Simulation summary

Crystal & Space group & System & Functional & Result & experimental value \\
\hline
Na2Ca2N & P-3m1, #164 & - & r2SCAN+rVV10 & volumetric mass density 1.63 g/cm^3; formation energy with respect to competing phases 13 meV/atom; atomisation energy per atom 2.84 eV per atom; D(E_F) 0.34 per eV per atom & - \\
Li4B3C9 & Amm2, #38 & - & r2SCAN meta-GGA & volumetric mass density 2.19 g/cm^3; atomisation energy per atom 6.07 eV per atom; D(E_F) 0.113 per eV per atom & - \\
Cs2MoO3 & Cmcm, #63 & - & r2SCAN+U & volumetric mass density 5.54 g/cm^3; formation energy with respect to competing phases 130 meV/atom & - \\
LaAgSn2(P2S6)2 & P1, #1 & - & r2SCAN meta-GGA & volumetric mass density 3.56 g/cm^3; formation energy with respect to competing phases 11 meV/atom; atomisation energy per atom 3.76 eV per atom & - \\
ScIrSe3 & P2_1/c, #14 & spin-unpolarized & r2SCAN meta-GGA & volumetric mass density 7.60 g/cm^3; atomisation energy per atom 4.75 eV per atom & - \\
AgIn2AsS2 & Cmc2_1, #36 & - & r2SCAN meta-GGA & volumetric mass density 5.10 g/cm^3; formation energy with respect to competing phases 22 meV/atom; atomisation energy per atom 3.24 eV per atom & - \\
Mo2Si2O7 & P2_1/c, #14 & - & r2SCAN+U & volumetric mass density 4.66 g/cm^3; formation energy with respect to competing phases 15 meV/atom & - \\
OF & C2 & - & r2SCAN+rVV10 & volumetric mass density 2.14 g/cm^3; formation energy with respect to competing phases 10 meV/atom; atomisation energy per atom 1.98 eV per atom & OF (solid): density = 1.912 g/cm³ (108 K, solid) \\